Computed values

crystal & symmetry & system & theory & remark & result \\
\hline
Ge₂W₅As₂Te₁₀ & #156 & - & r2SCAN+rVV10 & - & density 8.51 g/cm^3; E_hull (compound itself excluded from the hull) 49 meV/atom; cohesive energy 4.33 eV/atom \\
double perovskite Ba₂FeReO₆ & - & - & DFT (r2SCAN) & - & average volume per atom 13.1 Å^3/atom \\
Hf₂Au₂In & #136 & - & DFT (r2SCAN) & - & formation energy per atom -0.52 eV/atom \\
RbBBrF₃ & #31 & - & r2SCAN+rVV10 & - & formation energy per atom -2.70 eV/atom \\
LaPtI & #164 & - & r2SCAN+rVV10 & - & calculated minimum direct band gap 1.36 eV \\
Ta₄SbAs₃ & #25 & - & DFT (r2SCAN) & - & bulk modulus B0 175 GPa \\
Cs₃YSb₂ & #72 & - & DFT (r2SCAN) & - & average volume per atom 51.3 Å^3/atom \\
Tl₂TiS₃ & #11 & - & DFT (r2SCAN) & - & average volume per atom 24.0 Å^3/atom \\
Mn4GeSe2 & I4/mmm & - & DFT (r2SCAN) & - & total magnetic moment per atom 0.00 μB/atom \\
Mn₂V₄O₁₃ & #12 & - & r2SCAN+U & - & average volume per atom 12.3 Å^3/atom \\
NaScIn₂F₆ & #225 & - & DFT (PBE) & - & formation energy per atom -2.79 eV/atom \\
NiCo₂ReO₆ & #146 & - & r2SCAN+U & - & formation energy per atom -1.43 eV/atom \\
FeThBr₆ & #1 & - & r2SCAN+U+rVV10 & the magnetic order is undecided & total magnetic moment per atom 0.00 μB/atom \\
InSn2I4Cl & Fmm2 & gap: HSE06, wavelength: 589, thickness: 500 & r2SCAN+rVV10 & - & calculated Kane energy at the minimum direct band gap 0.00 eV \\
CaPtGa & #62 & - & r2SCAN+rVV10 & - & density 8.64 g/cm^3; E_hull (compound itself excluded from the hull) -27 meV/atom; cohesive energy 4.76 eV/atom; density of states at the Fermi energy 0.54 per eV per atom \\
KBi2O4 & R32 & - & r2SCAN+rVV10 & - & total magnetic moment per atom 0.00 μB/atom \\
Ag4Mg2Ni3O8 & P2/m & - & DFT (r2SCAN) & - & density 6.65 g/cm^3; E_hull (compound itself excluded from the hull) 47 meV/atom; cohesive energy 4.26 eV/atom; density of states at the Fermi energy 0.18 per eV per atom \\
V3Mo2GaC4 & P63/mmc & - & DFT (r2SCAN) & - & density 7.17 g/cm^3; E_hull (compound itself excluded from the hull) 104 meV/atom; cohesive energy 6.19 eV/atom; density of states at the Fermi energy 0.49 per eV per atom \\
Ba₂Be₂HfO₆ & #166 & - & hybrid DFT (HSE06) & - & total magnetic moment per atom 0.00 μB/atom \\
Y₂MgH₈ & #139 & - & hybrid DFT (HSE06) & - & calculated band gap 1.09 eV \\
MoGaGe & #43 & - & DFT (r2SCAN) & - & formation energy per atom -0.13 eV/atom \\
NaB₂F₇ & #15 & - & DFT (PBE) & - & average volume per atom 15.6 Å^3/atom \\
NaMnF₃ & #160 & element: Mn & r2SCAN+U+V (U and V by linear response) & - & maximum atomic moment m_max within r²SCAN+U+V 4.09 Bohr magnetons \\
Lu3SeI7 & P3m1 & - & rev-vdW-DF2 & - & density 5.98 g/cm^3; E_hull (compound itself excluded from the hull) 19 meV/atom \\
BeClF & #82 & - & DFT (r2SCAN) & - & average volume per atom 17.8 Å^3/atom \\
YHBr & #166 & - & r2SCAN+rVV10 & - & monolayer ionization potential 3.28 eV; vacuum level offset ΔE_vac between the two sides of an isolated layer 0.00 eV; calculated Eg(monolayer) − Eg(bulk) 0.00 eV; net sheet magnetisation of a free-standing layer 0 μB per nm²; E_exfol 14.2 meV/Å^2 \\
Li₃Al₃O₂(CN₂)₄ & #164 & - & DFT (r2SCAN) & - & εs 10.6 \\
LuZrCo₄B₄ & #123 & - & DFT (r2SCAN) & - & formation energy per atom -0.57 eV/atom \\
Ca₃Co₅O₁₀ & #8 & - & r2SCAN+U & - & average volume per atom 10.6 Å^3/atom \\
Ba5O3I4 & Imm2 & - & DD-r2SCANH with spin-orbit coupling & - & smallest vertical gap relative to the band gap Eg, both from DD-r2SCANH 0.06 eV \\
K4CaAs2 & P-4m2 & - & DFT (r2SCAN) & - & average volume per atom 31.3 Å^3/atom \\
KLiZnCl₄ & #3 & - & r2SCANh & - & average volume per atom 26.4 Å^3/atom \\